Simulation summary

| Crystal | Space group | System | Theory | Result |
|---|---|---|---|---|
| CuAu-ordered GaAlAs2 | P-4m2 | Ta on Ga's site, an ordered alloy | HSE06 hybrid DFT | d$_{min}$(Ta–As), q = +2 2.47 Å; displacement of Ta from the lattice site in charge state +2 0.04 Å; d$_{min}$(Ta–As), q = +1 2.50 Å; displacement of Ta from the lattice site in charge state +1 0.01 Å; d$_{min}$(Ta–As), q = 0 2.52 Å; displacement of Ta from the lattice site in charge state 0 0.01 Å |
| In3AlAs4 | P-43m | Ta on Al's site, an ordered alloy | r2SCAN+rVV10 | d$_{min}$(Ta–As), q = +1 2.52 Å; displacement of Ta from the lattice site in charge state +1 0.01 Å; d$_{min}$(Ta–As), q = 0 2.54 Å; displacement of Ta from the lattice site in charge state 0 0.00 Å |